Simulation summary

Task: estimate the r2SCAN result for Ca5EuMn2N6 (Pm).
Answer: site magnetic moment (max.) 6.45 μ_B, magnetisation μ0M 0.57 T, magnitude of the spin polarisation of the Fermi-level density of states 100 % and energy change from FM to the most stable non-FM ordering 16 meV per magnetic atom

Task: estimate the r2SCAN+rVV10 result for monoclinic MoIn₂₃As₈Te₂₄ (Cm) (remark: the magnetic order is undecided).
Answer: site magnetic moment (max.) 2.09 μ_B, magnetisation μ0M 0.02 T and energy change from FM to the most stable non-FM ordering 0.0 meV per magnetic atom

Q: What does r2SCANh give for orthorhombic Zn₈CuCa₇O₁₆ (Pmn2₁) (remark: the magnetic order is undecided)?
A: The site magnetic moment (max.) is 0.67 μ_B, the magnetisation μ0M is 0.03 T and the energy change from FM to the most stable non-FM ordering is 0.0 meV per magnetic atom.

Q: What does r2SCAN+U give for orthorhombic Fe₄Sr₆O₁₃ (Cmmm)?
A: The site magnetic moment (max.) is 3.80 μ_B, the magnetisation μ0M is 0.00 T and the energy change from FM to the most stable non-FM ordering is -16 meV per magnetic atom.

Task: estimate the r2SCAN+rVV10 result for trigonal TcSnBi₁₄As₈S₁₂ (P3m1).
Answer: site magnetic moment (max.) 1.93 μ_B, magnetisation μ0M 0.00 T and energy change from FM to the most stable non-FM ordering -15 meV per magnetic atom

Q: What does HSE06 give for rhombohedral VAlO₃ (R3̄)?
A: The site magnetic moment (max.) is 1.50 μ_B, the magnetisation μ0M is 0.00 T and the energy change from FM to the most stable non-FM ordering is -33.9 meV per magnetic atom.

Q: What does r2SCAN give for HfNi5 (F-43m)?
A: The site magnetic moment (max.) is 0.64 μ_B, the magnetisation μ0M is 0.24 T, the magnitude of the spin polarisation of the Fermi-level density of states is 59 % and the energy change from FM to the most stable non-FM ordering is 55 meV per magnetic atom.

Task: estimate the r2SCAN+U result for Ca2Cu6Pt7AuO24 (P-1) (remark: the magnetic order is undecided).
Answer: site magnetic moment (max.) 0.67 μ_B, magnetisation μ0M 0.14 T and energy change from FM to the most stable non-FM ordering -5 meV per magnetic atom

Q: What does r2SCAN+U give for triclinic V₃GaFe₂O₁₂ (P1̄)?
A: The site magnetic moment (max.) is 3.99 μ_B, the magnetisation μ0M is 0.00 T and the energy change from FM to the most stable non-FM ordering is -5 meV per magnetic atom.

Q: What does r2SCAN+U give for Ni11V8O32 (P-1) (remark: the magnetic order is undecided)?
A: The site magnetic moment (max.) is 1.68 μ_B, the magnetisation μ0M is 0.42 T and the energy change from FM to the most stable non-FM ordering is 0.0 meV per magnetic atom.

Q: What does r2SCAN give for rhombohedral Pt₄₅Zr₆Sc₁₂Y (R3m) (remark: the magnetic order is undecided)?
A: The site magnetic moment (max.) is 0.11 μ_B, the magnetisation μ0M is 0.01 T and the magnitude of the spin polarisation of the Fermi-level density of states is 3 %.

Task: estimate the r2SCAN result for orthorhombic Hg₂Pt₃Ni₂ (Cmmm) (remark: the magnetic order is undecided).
Answer: site magnetic moment (max.) 1.03 μ_B, magnetisation μ0M 0.29 T, magnitude of the spin polarisation of the Fermi-level density of states 60 % and energy change from FM to the most stable non-FM ordering 0.0 meV per magnetic atom